First-principles data

* Gd2TiAlO6 (space group No. 123): PBEsol (remark: doubtful) DOS within ~0.2 eV of EF 0.716 states/eV per atom, spin polarization ratio near the Fermi energy -95.68 %
* SnSe (space group No. 63), fixed PbSe cell: PBE theoretical direct band gap 0.489 eV [measured: unstrained SnSe (Pnma): smallest direct gap = 1.3 eV]
* Ge3Si (space group No. 160), applied [0001]–[11-20] shear of +3.6%: LDA lowest optical phonon frequency at Γ (imaginary shown as negative) 64.94 1/cm
* VMoN2 (space group No. 156): SevenNet-l3i5 (machine-learned potential) lowest optical phonon frequency at Γ (imaginary shown as negative) 91.55 1/cm
* HfTi3N4 (space group C2/m), -3% biaxial strain in the (100) plane: r2SCAN+rVV10 DOS within ~0.2 eV of EF 0.387 states/eV per atom
* Cd2Zn6S6TeSe (space group No. 6), +1% biaxial strain parallel to (100): PBEsol longest Te–X distance (X = first-shell neighbor) 2.600 Å, strain perpendicular to the (100) plane -0.852 %
* In2Ga3Sb3N8 (space group No. 6): LDA theoretical energy gap 0.00 eV
* Cd3S2Se (space group P3m1), +1.5% biaxial strain in the (0001) plane, other dimensions held: PBE0@PBE theoretical energy gap 2.15 eV
* SrLaGaO4 (space group No. 107), -1.5% biaxial strain parallel to (110): PBE+D3 volume 13.2 Å3/atom
* VTaNb2N4 (space group No. 156): PET-MAD-S 1.6 (machine-learned potential) volume 10.3 Å3/atom
* Cs2Na2OBr2 (space group I4/mmm): PBE+D3(BJ) volume 36.1 Å3/atom
* Al3InAs4 (space group No. 215), -0.5% uniaxial strain parallel to [110]: r2SCAN theoretical direct band gap 1.867 eV